Calculated properties

## (110)-oriented BaSrTe2 surface [#123], d_slab = 10.2 Å
LDA results
remark: doubtful: it includes the strain energy of another functional's geometry
surface energy γ: 0.37 J/m2

## CsRbSb2S4 [C2], (100) surface, 7.9 Å film
r²SCAN+D4+SOC results
remark: doubtful: it includes the strain energy of another functional's geometry
surface energy γ: 0.18 J/m2

## (11-20)-oriented NaLiCuF6 surface [#149], d_slab = 10.1 Å
r2SCAN results
surface energy γ: 0.50 J/m2

## (110)-oriented CoPd2Al3 surface [#123], d_slab = 8.2 Å
r2SCAN results
surface energy γ: 1.59 J/m2